- Ge (Fd$\bar{3}$m, cubic), Fe dopant at an Ge lattice site, 1/2⟨110⟩{001} Lomer edge dislocation,, Burgers vector 1/2⟨110⟩, line along ⟨110⟩, glide plane (001), core structure: 5/7 ring, one defect per 16.1 Å of line: HSE06 on r2SCAN geometries (remark: the same calculation in r2SCAN missed its lab check in Si; may be much too strong, as the cell's other dislocations add to the shear; an electronic state is unsure; the crystal between the cell's cores is strongly sheared) binding energy to the dislocation (positive if they attract, Fermi level 0.05 eV above the valence band) 0.87 eV, binding energy to the dislocation (positive if they attract, Fermi level 0.14 eV above the valence band) 0.96 eV
- GaP (F$\bar{4}$3m, cubic), substitutional In on the Ga site at the P-core undissociated 60° dislocation, Burgers vector 1/2⟨110⟩, line along ⟨110⟩, glide plane (111), core structure: glide set, with a 5/7 ring and a single period, one defect per 15.4 Å of line: dielectric-dependent r2SCAN hybrid on r2SCAN geometries (remark: the same calculation in r2SCAN missed its lab check in Si) binding energy to the dislocation (positive if they attract, charge 0) 0.57 eV